Within HSE06, AtIBr in P-1 is found to have a computed band gap of 1.82 eV.
TiHfMg2O6 in R3 was studied in r2SCAN, where its E_f equals -3.35 eV atom⁻¹.